DFT-HSE06 gives Ba on Hf's site next to W on Hf's site in monoclinic HfO2 [P21/c] (charge -2, spin 1, about C1 symmetry, nucleus: Hf with 7 O at 2.06 to 2.27 Å, 3.41 Å from the atom with the most spin) a net spin on the atom (in its Voronoi cell) of 0.003 electrons and a net d spin on the atom (in its PAW sphere) of 0.003 electrons.